| compound | space group | case | theory | remark | mean electron effective mass [electron masses] |
|---|---|---|---|---|---|
| NaBaLaBr6 (sodium barium lanthanum bromide) | P3, #143 | -1% (0001) biaxial strain | HSE06 hybrid DFT | doubtful: the differences between the cells may be largely numerical noise or rounding | 1.32 |